DFT results

InAl5P2As3Sb (Cm) by PBE (remark: doubtful: it includes the strain energy of another functional's geometry) => formation energy from the elements -0.41 eV/atom
WRbKCl6 (F-43m), substitutional vanadium on the tungsten site, 1 out of 4 by PBEsol => density of states within about 0.4 eV of the Fermi energy 0.721 states/eV per atom, electron spin polarization in an energy window around EF 13.44 %, net μ_spin per cell 1.902 Bohr magnetons, largest local magnetic moment (spin contribution) 1.785 Bohr magnetons
GaAl4As5 (R3m) by SevenNet-l3i5 (machine-learned potential) => G_VRH 30.59 GPa, E_Hill 79.07 GPa
CuMg3O4 (Pm-3m), substitutional iron on the magnesium site, 1 out of 12 by HSE06 => largest local magnetic moment (spin contribution) 4.195 Bohr magnetons
AlPO4 (P21) by HSE06 => calculated lowest direct bandgap 7.152 eV
Al2Ni3Ti (P-3m1) by MEAM (force field) => elastic constant C44 47.15 GPa
ordered GeS1.4Se0.6 (P3m1) by r²SCAN => density of states within about 0.4 eV of the Fermi energy 0.121 states/eV per atom
W3MoS8 (P-6m2), neutral S vacancy (site 4 of 4), 48-atom cell, from the pure elements by PET-OMat-S+D3(BJ) (machine-learned potential) => E_f 3.57 eV
(100) SnCu2Ag surface (Pmn2_1), 6.7 Å thick by PBE => density of states within about 0.2 eV of the Fermi energy 0.365 states/eV per atom
Cu3AgO2, (0001)-oriented slab, ca. 12 Å thick, in the ordered crystal's own setting, outermost O sites occupied by S by PBE => electron affinity χ 4.31 eV
AgNi (P-6m2) by LDA (remark: doubtful) => net spin moment 0.16 Bohr magnetons per atom
GaIn2Te2S2 (Pm) by PET-OMat-S (machine-learned potential) => atomic volume 30.3 Å3/atom